Computed values

At the r2SCAN level, rhombohedral perovskite lanthanum gallium oxide shows a magnetic moment of 0.00 μB/atom.